- the transition state of the gas-phase silylation TiI4 + Si2H6 → Ti(SiH3)I3 + SiH3I, singlet path: ωB97X-D3(BJ) imag. freq. (abs. value) 212 cm-1, d(Ti–H) of the additional bond between the reactants 2.12 Å, order of the additional titanium-hydrogen bond between the two reacting species from Mayer analysis 0.21, d(Ti–Si) of the additional bond between the reactants 2.89 Å, order of the additional titanium-silicon bond between the two reacting species from Mayer analysis 0.28, total Hirshfeld charge of the reactant 1 fragment -0.04 e
- first-order saddle point on the gas-phase potential energy surface for HN(CH3)2 + cyclo[OSiH2OSiH2] → CH3N(CH3)SiH2OSiH2OH, singlet path; second reactant: a molecular model of a siloxane ring of two Si; surface modeled: silica: ωB97X-D3(BJ) imag. freq. (abs. value) 188 cm-1, total Hirshfeld charge of the reactant 1 fragment 0.40 e
- transition state of the gas-phase reaction Si(CH3)2(N(CH3)2)2 + SiH(NH2)3 → SiH(CH3)2(N(CH3)2) + Si(NH2)3(N(CH3)2), singlet path; second reactant: a molecular model of a hydride on nitride; surface modeled: silicon nitride: ωB97X-D3(BJ) imag. freq. (abs. value) 105 cm-1, total Hirshfeld charge of the reactant 1 fragment -0.03 e
- transition state of the gas-phase reaction RuO4 + Si(NH2)(OSiH3)3 → RuO3(NHSi(OSiH3)3)(OH), singlet path; second reactant: a molecular model of an amino group on oxide; surface modeled: silicon oxynitride: ωB97X-D3(BJ) (remark: spin-contaminated) imag. freq. (abs. value) 1400 cm-1, total Hirshfeld charge of the reactant 1 fragment 0.03 e, magnitude of the net spin population on the first reactant's atoms 0.15
- the transition state of the gas-phase reaction WCl5 + HOSiH2OSiH2OH → W(OSiH2OSiH2OH)Cl4 + HCl, doublet path; path: proton relay through the neighboring OH; second reactant: a molecular model of a pair of neighbouring silanols; surface modeled: silica: ωB97X-D3(BJ) imag. freq. (abs. value) 105 cm-1, total Hirshfeld charge of the reactant 1 fragment -0.28 e, spin density summed over the first reactant's atoms 0.99
- gas-phase protonolysis TS for SiH2I2 + N2H4 → SiHI2NHNH2 + H2, on the singlet potential energy surface: ωB97X-D3(BJ) imag. freq. (abs. value) 1540 cm-1, d(Si–H) of the additional bond between the reactants 1.90 Å, order of the additional silicon-hydrogen bond between the two reacting species from Mayer analysis 0.19, total Hirshfeld charge of the reactant 1 fragment -0.15 e
- TaF5 + CH3 → TaF4 + CH3F TS (abstraction, gas phase), along the doublet reaction coordinate: ωB97X-D3(BJ) imag. freq. (abs. value) 1074 cm-1, d(Ta–C) of the additional bond between the reactants 3.46 Å, order of the additional tantalum-carbon bond between the two reacting species from Mayer analysis 0.32, total Hirshfeld charge of the reactant 1 fragment -0.21 e, spin density summed over the first reactant's atoms 0.59
- the transition state of the gas-phase silylation SnCl2 + SiH4 → Sn(SiH3)Cl + HCl, singlet path: ωB97X-D3(BJ) imag. freq. (abs. value) 886 cm-1, d(Sn–H) of the additional bond between the reactants 2.16 Å, order of the additional tin-hydrogen bond between the two reacting species from Mayer analysis 0.13, total Hirshfeld charge of the reactant 1 fragment -0.01 e
- transition state of the gas-phase protolysis Si(CH3)3(N(CH3)2) + HCOOH → Si(CH3)3(OCHO) + HN(CH3)2, on the singlet potential energy surface: ωB97X-D3(BJ) imag. freq. (abs. value) 101 cm-1, total Hirshfeld charge of the reactant 1 fragment 0.17 e
- transition state of the gas-phase addition MoO2(acac)2 + SiH4 → MoH(O)(SiH3O)(acac)2, singlet path; acac: acetylacetonate: ωB97X-D3(BJ) imag. freq. (abs. value) 268 cm-1, d(Mo–Si) of the additional bond between the reactants 2.83 Å, order of the additional molybdenum-silicon bond between the two reacting species from Mayer analysis 0.29, total Hirshfeld charge of the reactant 1 fragment 0.07 e
- proton-transfer transition state of the gas-phase ligand exchange TiF4 + (CH3)3CNH2 → Ti((CH3)3CNH)F3 + HF, on the singlet potential energy surface: ωB97X-D3(BJ) imag. freq. (abs. value) 107 cm-1, total Hirshfeld charge of the reactant 1 fragment -0.19 e
- transition state of the gas-phase reaction MoO2Br2 + SiCl(OSiH3)3 → MoO(OSi(OSiH3)3)Br2Cl, singlet path; second reactant: a molecular model of a chloride; surface modeled: silica: ωB97X-D3(BJ) (remark: another of the model's groups binds in the highest saddle, which may lie too low) imag. freq. (abs. value) 87 cm-1, d(Mo–H) of the additional bond between the reactants 2.53 Å, order of the additional molybdenum-hydrogen bond between the two reacting species from Mayer analysis 0.13, total Hirshfeld charge of the reactant 1 fragment 0.03 e
- transition state for the oxidative addition reaction Pt(CH3)2(CO)2 + HCl → PtH(CH3)2Cl(CO)2 in the gas phase, on the singlet potential energy surface: ωB97X-D3(BJ) imag. freq. (abs. value) 835 cm-1, total Hirshfeld charge of the reactant 1 fragment 0.23 e
- transition state of the gas-phase protolysis CoCp(CO)2 + HI → CoI(CO)2 + CpH, on the singlet potential energy surface: ωB97X-D3(BJ) imag. freq. (abs. value) 576 cm-1, d(Co–H) of the additional bond between the reactants 1.86 Å, order of the additional cobalt-hydrogen bond between the two reacting species from Mayer analysis 0.16, total Hirshfeld charge of the reactant 1 fragment 0.48 e
- transition state for the oxidative addition reaction RhCl(CO)2 + SiH2Cl2 → Rh(SiH2Cl)Cl2(CO)2 in the gas phase, on the singlet potential energy surface: ωB97X-D3(BJ) imag. freq. (abs. value) 69 cm-1, d(Cl–Si) of the additional bond between the reactants 2.87 Å, order of the additional chlorine-silicon bond between the two reacting species from Mayer analysis 0.18, total Hirshfeld charge of the reactant 1 fragment 0.07 e
- the transition state of the gas-phase abstraction Ir(EtCp)(chd) + CH3 → Ir(cyclo[C(CH2CH2)CHCHCHCH])(chd) + CH4, doublet path; chd: 1,3-cyclohexadiene: ωB97X-D3(BJ) imag. freq. (abs. value) 1855 cm-1, total Hirshfeld charge of the reactant 1 fragment 0.03 e, spin density summed over the first reactant's atoms 0.51